1. a-Hf₀.₄₅Y₀.₃₁La₀.₂₄O₀.₆₉N₀.₆₉: DFT-r2SCAN (remark: a learned potential made the glass) dielectric constant κ (static) 22.6
2. a-Ta₂O₅-TiO₂-ZrO₂-HfO₂ (molar ratio 26.6:34.2:26.6:12.7): DFT-r2SCAN (remark: a learned potential made the glass) dielectric constant κ (static) 21.3
3. amorphous Ge31S36Te33: DFT-r2SCAN (remark: a learned potential made the glass) dielectric constant κ (static) 14.4
4. amorphous La62Si38 oxide: DFT-r2SCAN (remark: a learned potential made the glass) dielectric constant κ (static) 16.8
5. a-ZrO₂-Nb₂O₅-SiO₂ (molar ratio 73.8:19:7.1): DFT-r2SCAN (remark: a learned potential made the glass) dielectric constant κ (static) 21.7
6. a-Se₅₅Ge₂₈Sb₁₇: DFT-r2SCAN (remark: a learned potential made the glass) dielectric constant κ (static) 18.7
7. a-Si₀.₃₁N₀.₄₂H₀.₂₇ (mass density 2.203 g cm⁻³): DFT-r2SCAN (remark: a learned potential made the glass) dielectric constant κ (static) 5.90
8. a-B₀.₅₃Mg₀.₄₇O₀.₇₄N₀.₃₅: DFT-r2SCAN (remark: a learned potential made the glass) dielectric constant κ (static) 8.04
9. a-Si₀.₄₈Al₀.₃₄Ca₀.₁₈O₀.₉₉N₀.₄₄: DFT-r2SCAN (remark: a learned potential made the glass) dielectric constant κ (static) 8.37
10. a-Te₄₆Ge₃₀Se₂₄: DFT-r2SCAN (remark: a learned potential made the glass) dielectric constant κ (static) 18.7
11. a-C₂₀N₁₉Si₆₁ (mass density 2.588 g cm⁻³): DFT-r2SCAN (remark: a learned potential made the glass) dielectric constant κ (static) 14.4
12. amorphous Ta52Ba19Ti17Nb12 oxide: DFT-r2SCAN (remark: a learned potential made the glass) dielectric constant κ (static) 20.6
13. a-Si₀.₆₂Mg₀.₁₇Y₀.₁₁B₀.₁O₁.₂₅N₀.₃₁: DFT-r2SCAN (remark: a learned potential made the glass) dielectric constant κ (static) 7.40
14. a-SiO₂-P₂O₅-Li₂O (molar ratio 83:10.5:6.4): DFT-r2SCAN (remark: a learned potential made the glass) dielectric constant κ (static) 4.26
15. amorphous Zn73Ge27 oxide: DFT-r2SCAN (remark: a learned potential made the glass) dielectric constant κ (static) 11.6
16. a-Te₂₉As₂₄Sb₂₄Se₂₃: DFT-r2SCAN (remark: a learned potential made the glass) dielectric constant κ (static) 26.6